Computed values

Formula; System; Theory; Remark; ⁷¹Ga C_Q [MHz]
amorphous InGaZnO4; Ga atom (bonded to 4 O at 1.84 to 1.90 Å) (the higher in coupling of 2 such), defect-free, quenched sample 3; HSE06 on r2SCAN geometries; "such values missed their lab check; a learned potential made the glass"; 15.2